First-principles data

a single oxygen vacancy with an added SH unit near the amorphous HfO2/amorphous In2O3 heterointerface (0.6 Å into the amorphous In2O3 from interface 1) was studied in HISS (remark: one site in one model; a metastable level in HSE06; the glass itself may hold the carrier; the passivant doesn't stay bonded at the defect; the same calculation in HSE06 missed its lab check), where its defect level (+2/+1) above E_V of a-In2O3 equals 0.99 eV.